Simulation summary

NiAs-type MnSe in P6₃/mmc, no. 194 was studied in r²SCAN, where its √⟨u²⟩ per Cartesian component for Mn at 0 K equals 0.052 Å and its √⟨u²⟩ per Cartesian component for Se at 0 K equals 0.042 Å.